Calculated properties

With r2SCAN, we obtain for NiY₂F₈ (space group C2/m, #12) a highest spin magnetic moment among all atomic sites of 1.753 Bohr magnetons. Calculations on a neutral H vacancy (1-fold site) in Rb3MnH5 (space group I4/mcm) (36-atom cell) with r²SCAN+rVV10 (remark: not the ground state) yield a highest spin magnetic moment among all atomic sites of 3.729 Bohr magnetons. With PBEsol, we obtain for a (101̄0)-oriented PtMnF₆ surface (space group R3̄, #148) (t_film = 6.0 Å) (remark: not the ground state) a highest spin magnetic moment among all atomic sites of 3.782 Bohr magnetons. With HSE06, we obtain for the neutral Mg self-interstitial in MoMg₃O₆ (space group R3̄, #148) (cell size N_atoms = 40) (remark: doubtful: differences from other cells or methods may come from unequal k-meshes, smearings or other settings) a highest spin magnetic moment among all atomic sites of 0.576 Bohr magnetons.